DFT results

Within PBEsol + harmonic transition-state theory on rescaled r2SCAN geometries and vibrations, N_i diffusion in CoSi [P213, No. 198] (N2 pressure of 1 bar, dilute limit assumed, compound phases excluded) (remark: not checked against measurements) is found to have a log10 permeability in atoms/(m·s) at 100 °C of -30.7, a log10 permeability in atoms/(m·s) at 400 °C of -9.1 and a log10 permeability in atoms/(m·s) at 800 °C of 0.9.
Within PBE0-D3(BJ)//ωB97X-D3(BJ), the gas-phase dissociative electron attachment e⁻ + WF6(thf) → WF6⁻ + THF (thf: tetrahydrofuran) (remark: not checked against measurements) is found to have an Eth (thermochemical, 0 K) of -2.80 eV.
Within LAK on r2SCAN geometries, Si (Fd-3m) substitutionally doped with 1.5×10²¹ cm⁻³ Cd (3.12 at.%) (neutral dopants on a regular lattice, r2SCAN cell of the dopant-free crystal, SOC off) (remark: not checked against measurements; its carriers are neither clearly free nor bound; the valence band edge is ill-defined) is found to have a computed average energy of the dopant-induced band in the gap above Ev of 0.21 eV, a computed low-energy edge of the impurity band in the forbidden gap, measured from the VB top of -0.09 eV, a computed in-gap impurity band top (VBM = 0) of 0.64 eV, an electron filling of the in-gap dopant band of 52 %, a projection of the in-gap impurity band onto the Cd atom of 20 % and a total projected weight of the in-gap impurity states on Cd's neighbors of 34 %.
Within rev-vdW-DF2, NH3* → NH2* + H* on the Si-terminated Mo5Si3(110) surface (remark: not checked against measurements) is found to have a surface reaction energy ΔE, each adsorbate in its own cell of -0.86 eV.
An O atom (of a hydroxyl; neighbours Ga at 1.90 Å (which has 4 O), In at 2.27 Å (6 O), In at 2.35 Å (6 O); H at 0.972 Å; 0.97 Å from the defect) at interstitial H (charge +1; as a hydroxyl; nearest metals Ga at 2.3 Å, In at 2.6 Å, Ga at 2.7 Å, In at 2.9 Å and In at 2.9 Å) in a-InGaO (In:Ga = 1:5) was studied in LAK ΔSCF on r2SCAN geometries (remark: a learned potential made the glass; without the cell's charged background, about 0.2 eV higher per unit of positive charge), where its ΔBE(O 1s) relative to the O mean in the defect-free film equals 2.04 eV.
Within r2SCAN+rVV10, the band of the O-H stretch of OH bonded to Si (the lower in wavenumber of 2 such; one mode per cell) at the reacting site after the step O-SiMe3* + Si2Cl6 → O-Si(SiCl3)Cl2* + SiMe3Cl (earlier: SiMe3(NMe2) binds at O-H and loses NMe2 as HNMe2; SiCl3 = trichlorosilyl) on α-cristobalite SiO2(101) with 4.9 single silanols per nm² (1.6 nm² cell) (remark: such values missed their lab check in r2SCAN+rVV10; the product may have lower forms) is found to have a wave number (harmonic) of 3790 cm⁻¹, an anharmonic wavenumber estimated from a Morse potential of 3602 cm⁻¹ and a harmonic frequency with H replaced by D of 2760 cm⁻¹.
Sb on Hf's site in HfZrO4 [Pc] (net spin 0 μB at charge +1 and 1 μB at charge 0) was studied in DFT-HSE06 (remark: one charge is never the lowest (negative U); from an extrapolated curve; such barriers missed their lab check, and real ones can be far lower), where its classical electron capture barrier at charge +1 from the configuration coordinate diagram equals 0.06 eV.
Within optB88-vdW//rev-vdW-DF2, the reaction Pt(C2H5)F5* + H* → PtF5* + C2H6* on Pt(111) (remark: the same calculation in rev-vdW-DF2 missed its lab check; only an estimate, as no saddle converged) is found to have an Ea relative to separately adsorbed reactants of 1.76 eV.
Within r2SCAN+rVV10, initially unpassivated NiAl(110) with nitrogen adsorbed to an areal density of 13.0 atoms/nm² (A = 0.92 nm² per surface cell) (remark: a rebuilt layer, which a real surface needn't reach; from a provisional projection; its electronic state is in doubt; r2SCAN+rVV10's magnetism here may be an artefact) is found to have an average ICOHP(Al–Ni) after modification over the back bonds that remain intact for a lifted surface Al bound to 3 added N of -0.86 eV.
ferroelectric orthorhombic ZrO2 (space group Pca21) with 1.56% of the anion sites occupied by N and 1.56% by H (stress-free conditions, Zr32O62NH computational cell, concerted polarization reversal of the whole cell via the tetragonal state) was studied in HSE06 on r2SCAN+rVV10 geometries, where its computed band-gap energy (at the transition state) equals 5.17 eV.
Within r2SCAN+rVV10 on rescaled r2SCAN geometries, the bound P–vacancy pair, with the vacancy on the Mo site, in MoSi2 [I4/mmm, No. 139] (P with 7 Si and 1 Mo neighbors) (remark: not checked against measurements) is found to have a binding energy of interstitial phosphorus to the vacancy excluding ZPE (positive for attraction) of 3.91 eV and an energy released when the vacancy captures an interstitial P atom (positive if exothermic, with r²SCAN zero-point correction) of 3.93 eV.
the reactant complex of the gas-phase protolysis MoO2(acac)2 + CH3OH → MoO2(CH3O)(acac) + Hacac (singlet; Hacac: acetylacetone (enol), acac: acetylacetonate) was studied in r2SCAN-D4//ωB97X-D3(BJ) (remark: not checked against measurements), where its 298 K enthalpy referenced to the isolated reactants equals -35.9 kJ/mol.
An In atom (bonded to 6 O; 2.58 Å from the defect) at interstitial H (charge +1; as a hydroxyl; nearest metals In at 2.4 Å, In at 2.6 Å, In at 2.7 Å, Ga at 2.8 Å and Ga at 2.8 Å) in amorphous In-Ga-Zn-O (In:Ga:Zn = 4:1:1) was studied in DFT-r2SCAN (remark: such values missed their lab check, which had only other elements; a learned potential made the glass; includes a lasting rearrangement of the glass), where its ¹¹⁵In NMR quadrupolar coupling parameter C_Q equals -47 MHz and its EFG asymmetry parameter η equals 0.69.
Within DFT-r2SCAN, an O atom (bonded to 2 Ga and 1 Zn; 3.94 Å from the defect) at interstitial H (charge -1; as a hydroxyl; nearest metals Ga at 2.4 Å, Ga at 2.5 Å, Ga at 2.5 Å, Ga at 2.7 Å and Ga at 2.9 Å) in a-GaZnO (Ga:Zn = 5:1) (remark: such values missed their lab check; a learned potential made the glass; metals trap two of the electrons; includes a lasting rearrangement of the glass) is found to have an electric quadrupole coupling constant C_Q of the O-17 nucleus of 4.95 MHz and an EFG asymmetry parameter η of 0.88.
O at the Σ3 (112) coherent twin (symmetric tilt about [1-10]) in bcc W (interstitial dopant, areal concentration 1.36×10¹⁸ m⁻²) was studied in PBEsol + Landauer transport (remark: the same calculation in r2SCAN missed its lab check on pure metals' clean boundaries; the functionals differ widely on the added resistance; may not be converged), where its solute-induced increase in specific grain boundary resistance equals 0.074 fΩ m², its RA product equals 1.04 fΩ m², its mean probability of electron backscattering at the interface equals 48.9 % and its G/A (Landauer) equals 0.4707 ×10¹⁵ S/m².
the fragmentation Ta(CH3OH)(CH3O)(NH2)(a) → Ta(CH3O)(NH2)(a) + CH3OH(a) on (10-11)-oriented ε-TaN with nitrogen termination was studied in RPBE//rev-vdW-DF2, where its forward barrier Ea,fwd, referenced to the adsorbed reactant equals 0.27 eV.